Computed values

compound, symmetry, theory, ΔHf [eV/atom], expt.
cubic dinickel phosphide, No. 225, PBE, -0.51, "Ni2P (hexagonal, P-62m): formation enthalpy = -184.9 kJ/mol (298 K)"
monoclinic BiK₃As₂, No. 5, r2SCAN, -0.52, -
orthorhombic LiNaO, No. 62, r2SCAN, -1.63, -
ScCoSn, Pnma, r2SCAN, -0.45, -